DFT results

- Ca2MoTeO8 (P2), neutral O vacancy: DFT (r2SCAN) vacancy-induced Δμ$_{tot}$ 0.00 μ_B
- Rb$_{2}$CuVTe$_{4}$ (Fddd), neutral Cu vacancy defect: r2SCAN+rVV10 vacancy-induced Δμ$_{tot}$ 0.00 μ_B
- PaCr$_{4}$C$_{4}$ (I4/m), neutral C vacancy defect: DFT (r2SCAN) vacancy-induced Δμ$_{tot}$ 0.47 μ_B
- Ba2BiMgO6 (Fm-3m), neutral O vacancy: r2SCAN+rVV10 vacancy-induced Δμ$_{tot}$ -2.1 μ_B
- Ir2Si (Pnma), neutral Ir vacancy: DFT (r2SCAN) vacancy-induced Δμ$_{tot}$ 0.00 μ_B
- Sc$_{2}$Ta$_{2}$Ni$_{2}$Pt$_{3}$ (I4/mmm), neutral Ni vacancy defect: DFT (r2SCAN) vacancy-induced Δμ$_{tot}$ 0.00 μ_B
- LiLaMo6Se6S2 (P1), neutral Se vacancy: r2SCAN+rVV10 vacancy-induced Δμ$_{tot}$ 0.00 μ_B
- K$_{2}$CuVTe$_{4}$ (Fddd), neutral Cu vacancy defect: r2SCAN+rVV10 vacancy-induced Δμ$_{tot}$ 0.00 μ_B
- Dy$_{2}$Ru$_{2}$GaSi$_{3}$ (Amm2), neutral Dy vacancy defect: DFT (r2SCAN) (remark: 4f moments left out) vacancy-induced Δμ$_{tot}$ 0.00 μ_B
- Rb$_{7}$LiPb$_{8}$O$_{12}$ (P1), neutral Pb vacancy defect: DFT (r2SCAN) vacancy-induced Δμ$_{tot}$ 1.29 μ_B
- IrMo$_{2}$O$_{6}$ (P4$_{2}$/mnm), neutral O vacancy defect: DFT (r2SCAN) vacancy-induced Δμ$_{tot}$ 0.00 μ_B
- MgHgTe$_{2}$ (R3m), neutral Hg vacancy defect: r2SCAN+rVV10 vacancy-induced Δμ$_{tot}$ 0.00 μ_B
- Cd2Ir2O7 (Fd-3m), neutral O vacancy: DFT (r2SCAN) vacancy-induced Δμ$_{tot}$ -1.04 μ_B
- K$_{2}$Mo$_{3}$Te$_{4}$ (Pm-3m), neutral Te vacancy defect: DFT (r2SCAN) vacancy-induced Δμ$_{tot}$ 0.00 μ_B
- Li$_{2}$SnO$_{3}$ (C2/m), neutral O vacancy defect: DFT (r2SCAN) vacancy-induced Δμ$_{tot}$ 0.00 μ_B
- KBaAgSnTe$_{4}$ (I222), neutral Ag vacancy defect: DFT (r2SCAN) vacancy-induced Δμ$_{tot}$ 0.00 μ_B